Compound & Space group & System & Functional & Cohesive energy (Ec) [eV atom⁻¹] & experimental value \\
\hline
rutile (titania) & - & - & DFT-r2SCAN & 6.77 & cohesive energy = 458 kcal/mol (rutile) \\
trigonal cesium antimony bromide & P-3m1 & - & DFT-r2SCAN & 2.71 & - \\
L12 PbPd3 & - & - & r²SCAN+rVV10 & 4.44 & - \\
Na2IrO3 & C2/m & - & r²SCAN+rVV10 & 4.47 & - \\
hexagonal Cu2La & P6/mmm & - & r²SCAN+rVV10 & 4.34 & - \\
B2 RuTi & - & single point on the r2SCAN geometry & RPA & 6.37 & - \\
tetragonal iron trigallide & P42/mnm & single point on the r2SCAN geometry & RPA & 3.34 & - \\
hexagonal AsBrHg3S4 & P63mc & - & r²SCAN+rVV10 & 2.40 & - \\
pyrochlore O7Sn2Ta2 & - & - & DFT-r2SCAN & 6.21 & - \\
LaAu & Pnma & - & DFT-r2SCAN & 4.56 & - \\
apatite calcium fluoride phosphate & - & - & DFT-r2SCAN & 5.90 & - \\
orthorhombic cadmium antimonide & Pbca & geometry optimized at the r²SCAN+rVV10 level & diffusion Monte Carlo & 1.81 & - \\
cubic GaMo4S8 & - & - & r²SCAN+rVV10 & 4.92 & - \\
body-centered cubic niobium metal & - & - & r²SCAN+rVV10 & 6.77 & cohesive energy = 173 kcal/mol, or 7.5 eV per atom (heat of atomisation) \\
C40 tantalum disilicide & P6422 & single point on the r2SCAN geometry & RPA & 6.10 & - \\
Ba2NiWO6 & Fm-3m & - & DFT-r2SCAN & 5.98 & - \\
L12 LaPd3 & - & - & DFT-r2SCAN & 4.88 & - \\
α-BeCl2 & Ibam & on the r2SCAN+rVV10 structure & diffusion Monte Carlo & 3.70 & BeCl2 (phase not stated): cohesive energy = 258.9 kcal/mol \\
Be2SiO4 & R-3 & on the r2SCAN structure & RPA & 6.04 & - \\
rhombohedral lithium nitrate & R-3c & single point on the r2SCAN geometry & AFQMC & 3.92 & - \\
monoclinic zinc tungstate & - & single point on the r2SCAN geometry & AFQMC & 5.61 & - \\
kotoite (magnesium orthoborate) & - & - & DFT-r2SCAN & 6.03 & - \\
tetragonal thallium monoselenide & - & geometry optimized at the r²SCAN+rVV10 level & RPA & 2.65 & - \\
monoclinic Cu3KS2 & C2/m & - & DFT-r2SCAN & 3.65 & - \\